Simulation summary

YAl3O6 in R3 (cell parameters taken from InAl3O6) was studied in DFT-PBEsol, where its mean nearest-neighbor separation equals 1.895 Å and its average distance from the Y site to its 6 nearest neighbors equals 2.283 Å.